DFT results

IrOs3Te8 (R-3) | r2SCAN+rVV10 | formation energy -0.2 eV per atom
V10Ge3Si3 (Fmm2) | r2SCAN | bulk modulus K 156 GPa
CsCu5S3 (Pmma, no. 51) | r2SCAN | formation energy -0.5 eV per atom
Ta2Cr2C3 (R-3m, no. 166), (0001) face | r2SCAN | γ_surf 1.6 J m⁻²
Ti2NbSi2 (P4/mbm) | r2SCAN | ρ_calc 5.30 g/cm^3 | ΔE vs. competing phases 21 meV atom⁻¹ | cohesion energy 5.82 eV per atom | DOS at the Fermi level 0.45 per eV per atom
V2Mn3CoGa2 (R3m, no. 160) | r2SCAN | maximum magnetic moment on an individual atom 3.44 μB | magnetization 0.84 T | absolute spin polarisation at the Fermi level 12 %
NaAl(PO4)F (C2/c) | r2SCAN | formation energy -2.9 eV per atom
ordered Hf0.25Ti0.75 (P63/mmc, no. 194) | r2SCAN | formation energy 0.0 eV per atom
MnCo3Ga2 (Cmmm, no. 65) | r2SCAN | maximum magnetic moment on an individual atom 3.36 μB | magnetization 0.00 T | absolute spin polarisation at the Fermi level 0.00 % | energy advantage of parallel spin alignment over the best alternative arrangement -28 meV per magnetic atom
V3BO6 (Pnma, no. 62) | r2SCAN+U | magnetization M 0.6 μB/atom
Ca3HgBi2 (P-3m1, no. 164) | r2SCAN | magnetization M 0.0 μB/atom
Ba2IrN2 (I4/mmm, no. 139) | r2SCAN | magnetization M 0.1 μB/atom
Ba2NdCu3O6 (P4/mmm, no. 123) | r2SCAN (remark: 4f moments left out) | maximum magnetic moment on an individual atom 0.50 μB | magnetization 0.00 T | absolute spin polarisation at the Fermi level 0.00 % | energy advantage of parallel spin alignment over the best alternative arrangement -61 meV per magnetic atom [expt.: ordered moment 0.76 μB (for Nd, along c, 0 K)]
Sr3MnTiO7 (I4mm, no. 107), (001) face | r2SCAN | γ_surf 0.7 J m⁻²
Ba2ZnSb2 (Ibam, no. 72) | HSEsol | magnetization M 0.0 μB/atom
LiIr2Si (Fm-3m, no. 225), (110) face | r2SCAN | WF 4.2 eV
Mg2SeS (P-4m2) | derived from diffusion Monte Carlo on cohesion (with LDA's fixed nodes) and from the RPA on formation and cohesion (on r2SCAN's orbitals) | RPA underestimate of E_coh 0.15 eV per atom
Sc3ZnGa2 (P-3m1), (10-10) surface | r2SCAN | γ_surf 1.4 J m⁻²
TaIr2Zn (I4/mmm, no. 139) | r2SCAN | ρ_calc 17.67 g/cm^3 | ΔE vs. competing phases -59 meV atom⁻¹ | cohesion energy 6.56 eV per atom | DOS at the Fermi level 0.25 per eV per atom
AgAsF6 (Fm-3m, no. 225) | r2SCAN | ρ_calc 3.40 g/cm^3 | ΔE vs. competing phases 25 meV atom⁻¹ | cohesion energy 3.43 eV per atom
Fe3Co4Si (I4/mmm, no. 139), (116) face | r2SCAN | γ_surf 2.7 J m⁻²
MgCdS2 (P-4m2) | AFQMC on the volume (with the RPA's size correction and r2SCAN+rVV10's curve) | AFQMC atomic volume 23.64 Å3/atom | bulk modulus K calculated with AFQMC 62 GPa
CuSbSe (Pnma, no. 62) | optB86b-vdW | formation energy -0.1 eV per atom
WSi (P213) | r2SCAN | average volume per atom 14 Å3/atom